DFT results

According to binary-encounter-Bethe (BEB) theory on Hartree-Fock orbitals with an ωB97M-V threshold, gaseous AlHI (name: hydridoiodoaluminium) (remark: not checked against measurements) has a total electron-impact ionization cross section at 50 eV of 9.49 Å², a total electron-impact ionization cross section at 70 eV of 9.13 Å², a total electron-impact ionization cross section at 100 eV of 8.18 Å², a total electron-impact ionization cross section at 200 eV of 5.78 Å², a total electron-impact ionization cross section at 500 eV of 3.11 Å² and a total electron-impact ionization cross section at 1000 eV of 1.82 Å².